r2SCAN+U run on K2LaPu3O12 (C2/m) finished: n(Pu 6d) per atom summed over filled states = 1.5, occupied Pu 6d band centre relative to the VBM = -3.90 eV, n(Pu 5f) per atom summed over filled states = 4.7, occupied Pu 5f band centre relative to the VBM = -2.31 eV, n(O 2p) per atom summed over filled states = 4.5, occupied O 2p band centre relative to the VBM = -2.83 eV
r2SCAN+rVV10 run on triclinic C9H8N2O (P-1) finished: n(N 2p) per atom summed over filled states = 3.6, occupied N 2p band centre relative to the VBM = -4.74 eV